Calculated properties

[DFT-r2SCAN] CaZrO3 (calcium zirconate) [Cmcm]: calculated lowest direct bandgap = 3.70 eV
[DFT-HSE06] Ba2GeTe4 [Ama2]: calculated lowest direct bandgap = 1.46 eV, calculated band gap with SOC = 1.07 eV, calculated direct band gap with SOC = 1.41 eV
[DFT-r2SCAN] BrF3Pb2 [C2/m]: calculated lowest direct bandgap = 4.10 eV, calculated band gap with SOC = 3.72 eV
[DFT-HSE06] AgF8LiPd2 [Cmmm]: calculated lowest direct bandgap = 1.27 eV